Calculated properties

amorphous InGaZnO4 (a-InGaZnO4), O atom (of a hydroxyl; neighbours Ga at 1.84 Å (which has 5 O), Zn at 2.00 Å (5 O); H at 0.995 Å; 1.0 Å from the defect) at interstitial H (charge -1; as a hydroxyl; nearest metals Zn at 2.3 Å, Ga at 2.5 Å, Zn at 2.8 Å, Ga at 2.9 Å and Ga at 3.2 Å) by r²SCAN (remark: such values missed their lab check; a learned potential made the glass; it may ionize in a larger cell; metals trap two of the electrons, and in HSE06 such forms are almost never as stable as charge +1; includes a lasting rearrangement of the glass) => quadrupole coupling C_Q of ¹⁷O 5.84 MHz, field-gradient asymmetry η 0.68